{"compound": "low-cristobalite SiO2(101) (single-silanol coverage: 4.9 nm⁻²)", "system": "band of the rock of CH2 bonded to C and Mo (one mode per cell) at the reacting site after the step O-MoCl4* + AlEt3 → O-MoEtCl3* + AlEt2Cl (earlier: MoCl5 binds at O-H and loses Cl as HCl), 1.6 nm² cell", "method": "rev-vdW-DF2", "remark": "not checked against measurements; the product may have lower forms", "IR intensity per cell from the dynamic dipole normal to the surface [km/mol]": 0.0}
{"compound": "β-Si3N4(0001) covered with NH2 (6.0 nm⁻²) and NH (6.0 nm⁻²)", "system": "band of the bend of NH bonded to two Si (the 4th highest in wavenumber of 4 such; one mode per cell) at the reacting site after the step N-H* + SiCl4 → N-SiCl3* + HCl, 1.5 nm² cell", "method": "rev-vdW-DF2", "remark": "not checked against measurements; the product may have lower forms", "IR intensity per cell from the dynamic dipole normal to the surface [km/mol]": 1.8}